Computed values

At the r2SCAN meta-GGA level, a (010)-oriented V$_{3}$Cr surface in Immm (d$_{slab}$ = 8.3 Å) shows an average nearest-neighbor distance ⟨d$_{NN}$⟩ of 2.437 angstrom, a distance between the top and bottom atomic planes of the slab of 6.141 angstrom and a separation of the closest pair of atoms of 2.380 angstrom.

At the MACE-MPA-0 (machine-learned potential) level, MgZn$_{2}$S$_{3}$ in Cmc2$_{1}$ shows a volume per atom of 21 Å3/atom.

According to r2SCAN meta-GGA, an Ag-for-Pt substitution (AgPt) in MnPtGe in P$\bar{6}$m2 (1 in every 12 substituted) has an electronic density of states near the Fermi level (within about 0.4 eV) of 0.380 states/eV per atom, a spin polarization near the Fermi level of -22.00 % and a largest atomic spin magnetic moment of 4.154 Bohr magnetons.

At the r2SCAN meta-GGA level, a Sb-for-S substitution (SbS) (next to 3 Nb) in NbPtS$_{4}$ in P$\bar{3}$m1 (1 in every 16 substituted) (remark: doubtful: it includes the strain energy of another functional's geometry) shows a ΔE$_{sub}$ of 1.9 eV.

At the r²SCAN+rVV10 level, a (11$\bar{2}$0)-oriented CsScMnBr$_{6}$ surface in P312 (d$_{slab}$ = 3.4 Å) shows a net magnetization of 0.6 Bohr magnetons per atom.

According to PBEsol+SOC, a Cl-for-O substitution (Cl$_{\mathrm{O}}$) in Mg$_{2}$VO$_{4}$ in Fd$\bar{3}$m (12.5% Cl substitution) has an electronic density of states near the Fermi level (within about 0.4 eV) of 0.365 states/eV per atom, a net spin magnetisation per cell of 2.999 Bohr magnetons, a largest atomic spin magnetic moment of 1.601 Bohr magnetons and a maximum absolute local orbital moment of 0.032 Bohr magnetons.

According to DFT (PBEsol), a (100)-oriented MnAgZn surface in P4/nmm (d$_{slab}$ = 4.2 Å) (remark: doubtful: the cell's symmetry or starting geometry may have kept it from a lower structure) has an average nearest-neighbor distance ⟨d$_{NN}$⟩ of 2.407 angstrom, a distance between the top and bottom atomic planes of the slab of 3.238 angstrom and a separation of the closest pair of atoms of 1.849 angstrom.

At the r²SCAN-L level, Rb$_{2}$Na$_{2}$Pb$_{4}$Sb$_{3}$As in Cm shows a theoretical band gap E$_{g}$ of 0.4 eV.

At the DFT (PBEsol) level, a (10$\bar{1}$0)-oriented film of YCuPb (thickness ≈ 8 Å, Ni substituted for the outermost Cu) shows an average nearest-neighbor distance ⟨d$_{NN}$⟩ of 2.698 angstrom, a thickness t measured between outermost atomic centres of 6.948 angstrom and a distance from a substituted site to the nearest host atom in the film of 2.588 angstrom.

At the optB88-vdW level, LaRuPd$_{2}$Al$_{4}$ in R$\bar{3}$m shows an electronic density of states near the Fermi level (within about 0.4 eV) of 0.414 states/eV per atom.

At the r²SCAN+D4+SOC level, a neutral Au-on-In antisite (site 1 of 2) in AuAg15In4 in P4/mmm (40-atom cell, from the pure elements) (remark: doubtful: it includes the strain energy of another functional's geometry) shows a formation energy of 0.0 eV.

At the HSE12s level, a (110)-oriented LaOH surface in F$\bar{4}$3m (d$_{slab}$ = 7.9 Å) shows a theoretical band gap E$_{g}$ of 4.3 eV.

According to r2SCAN meta-GGA, Sr$_{2}$Ag in I4/mcm has an a-axis length of 7.909 angstrom, a length of lattice vector c of 7.333 angstrom, a density of 4.100 g/cm3, an average nearest-neighbor distance ⟨d$_{NN}$⟩ of 3.429 angstrom and a separation of the closest pair of atoms of 3.429 angstrom.

According to HSE06 hybrid DFT, a (11$\bar{2}$0)-oriented Y$_{3}$C surface in R$\bar{3}$m (d$_{slab}$ = 3.5 Å) has an electronic density of states near the Fermi level (within about 0.2 eV) of 0.560 states/eV per atom.

According to r2SCAN meta-GGA, a neutral H interstitial (H$_{\mathrm{i}}$) in NaAg$_{2}$BiBr$_{6}$ in R3 (simulation box of 30 atoms) has a maximum host-atom displacement Δr$_{max}$ of 1.909 angstrom.

According to DFT (PBEsol), CaScCu$_{2}$Ge$_{2}$ in P$\bar{3}$m1 has an electronic density of states near the Fermi level (within about 0.2 eV) of 0.396 states/eV per atom.

At the rMS-RPBEl level, a neutral missing Na atom (VNa) in NaIrPb$_{2}$O$_{6}$ in R3 (simulation box of 40 atoms) shows an electronic density of states near the Fermi level (within about 0.4 eV) of 0.404 states/eV per atom.

At the DFT-LDA level, the (110) surface of Sc2PdAg in P4/mmm (7.0 Å film) (remark: doubtful: it includes the strain energy of another functional's geometry) shows an E$_{surf}$ of 1.3 J m⁻².

According to r2SCAN meta-GGA, a (11$\bar{2}$0)-oriented face-centered cubic gold surface (d$_{slab}$ = 10.3 Å) has a work function Φ of 5.0 eV. Experiment gives Au (Fm-3m) a work function of 5.1 eV (photoelectric).

At the HLE16 level, CuAgCdI$_{4}$ in C2 shows a m$_{e}$* of 0.61 m_e.

At the DFT (PBEsol) level, a H-for-O substitution (HO) (site 1 of 4) in Gd$_{3}$SbO$_{7}$ in Cmcm (1 in every 28 substituted) shows a theoretical max. energy gap near E$_{F}$ of 2.491 eV and a theoretical energy separation between the highest filled and lowest empty states of 0.000 eV.

According to PBEsol+DMFT, a Pb-for-Fe substitution (PbFe) in FeIr$_{3}$ in Pm$\bar{3}$m (1 in every 8 substituted) has a largest local d moment surviving at long times in the paramagnet of 1.231 Bohr magnetons and a largest instantaneous d-shell magnetic moment of 2.161 Bohr magnetons.

At the vdW-DF3-opt2 level, a (110)-oriented KAlTi$_{2}$O$_{6}$ surface in C2/c (d$_{slab}$ = 13.5 Å) shows a theoretical minimum direct energy gap of 3.952 eV.

According to DFT (PBEsol), a (111)-oriented Ti$_{3}$Sb surface in Pm$\bar{3}$m (d$_{slab}$ = 9.5 Å) has a work function Φ of 4.2 eV.